Within LDA (VWN), La2Al (space group #123) (same cell size and shape as MgLa2) is found to have a density of electronic states g(E) within roughly 0.2 eV on either side of the Fermi level of 1.302 states/eV per atom.
Within LDA, CuAgBa2 (space group #160) ((11-20)-plane biaxial strain: -3%, cell clamped out of plane) is found to have a density of electronic states g(E) within roughly 0.2 eV on either side of the Fermi level of 0.531 states/eV per atom, a mean magnitude of the group velocity on the Fermi surface of 4.466 10⁵ m/s, a strain energy Es of 10.63 meV atom⁻¹ and an average in-plane normal stress (+ tensile, − compressive) of -1.726 GPa.
Zn2Pt2IrNiTa2 (space group #21) ((001)-plane biaxial strain: +1.6%, cell clamped out of plane) was studied in PBEsol, where its density of electronic states g(E) within roughly 0.2 eV on either side of the Fermi level equals 0.632 states/eV per atom, its strain energy Es equals 12.71 meV atom⁻¹ and its average in-plane normal stress (+ tensile, − compressive) equals 8.400 GPa.
Within PBEsol, CuSnSb (space group P3m1) is found to have a density of electronic states g(E) within roughly 0.2 eV on either side of the Fermi level of 0.416 states/eV per atom and a mean magnitude of the group velocity on the Fermi surface of 10.40 10⁵ m/s.
NiCo5 (space group #123) was studied in PBEsol, where its density of electronic states g(E) within roughly 0.2 eV on either side of the Fermi level equals 1.092 states/eV per atom, its near-EF spin polarization equals -71.84 %, its shear modulus (VRH average) equals 120.0 GPa, its aggregate Young's modulus Y (VRH) equals 308.6 GPa, its elastic tensor component C11 equals 435.9 GPa and its elastic tensor component C12 equals 97.81 GPa.
Within HLE17, Ir3PtSc4 (space group #139) is found to have a density of electronic states g(E) within roughly 0.2 eV on either side of the Fermi level of 0.429 states/eV per atom.
Mn2N (space group #194) (6 GPa) was studied in LAK, where its density of electronic states g(E) within roughly 0.2 eV on either side of the Fermi level equals 0.854 states/eV per atom.
Within HSE06, Cu2Te2S (space group #12) is found to have a density of electronic states g(E) within roughly 0.2 eV on either side of the Fermi level of 0.269 states/eV per atom.
Within SCAN, WHf2N3 (space group #71) (same cell size and shape as Hf2CrN3) is found to have a density of electronic states g(E) within roughly 0.2 eV on either side of the Fermi level of 0.302 states/eV per atom.
Within r2SCAN, Cr2Zr (space group #227) (same cell size and shape as NbCr2) is found to have a density of electronic states g(E) within roughly 0.2 eV on either side of the Fermi level of 0.605 states/eV per atom and a largest single-site spin moment (m_max) of 0.000 Bohr magnetons.
Ru3Zr2Hf (space group #123) was studied in optB88-vdW, where its density of electronic states g(E) within roughly 0.2 eV on either side of the Fermi level equals 0.309 states/eV per atom.
Within HSE06, ordered RhCd0.5Hg1.5 (space group #65) (uniaxial strain ∥ [010]: -1.5%) is found to have a density of electronic states g(E) within roughly 0.2 eV on either side of the Fermi level of 0.260 states/eV per atom, a strain energy Es of 1.300 meV atom⁻¹ and a σ_uniaxial (tensile > 0) of -1.429 GPa.